M'-type TaTmO4 | HSE06 (remark: 4f levels left out) | calculated E_g (direct) 6.12 eV
InAuZr2 in P4/mmm | r2SCAN | net spin moment 0.00 μB per atom
InO2H in Pmn21 | r2SCAN | shear elastic modulus 67 GPa | E-modulus 173 GPa
AlSbO3 in R-3, (0001) surface plane | r²SCAN+rVV10 | γ_surf 0.13 J/m²
Al6MoTi in P4/mmm, point defect Br(i) | r2SCAN (remark: with the framework broken) | binding energy of an extra bromine atom to the host lattice -6.39 eV
Ca5Sb2Te2 in C2/m | HSE06 | calculated VBM–CBM gap 1.12 eV
In3Li2SbO8 in R-3m | the study of doping limits (r²SCAN, against HSE06's band edges) | E_C − E_F at the n-type doping limit -0.23 eV | E_pin(p-type) − E_VBM 1.97 eV
CrP2O7 in P21, (001) surface plane | r²SCAN+U+rVV10 | γ_surf 0.85 J/m²
Sb4SiSe8 in F-43m | r²SCAN+rVV10 | lowest E_f (antisite pair) 1.08 eV
Mg4Te3Se in Pmm2 | r²SCAN+rVV10 | enthalpy of formation -1.12 eV atom⁻¹
CoCaAsH in P4/nmm | r2SCAN | crystallographic density D_x 4.89 g/cc | energy above the lowest-energy combination of other phases 7 meV/atom | E_coh per atom 3.68 eV atom⁻¹ | total density of states (TDOS) at E_F 0.29 per eV per atom
Co5Fe4 in I4/mmm | r2SCAN | elongation of the Wulff shape 1.03 | equilibrium crystal shape (ECS) flatness 1 | weighted surface energy of the Wulff shape 2.652 J/m² | energy of formation for a particle 5 nanometres in size 0.092 eV atom⁻¹ | equilibrium morphology sphericity 0.95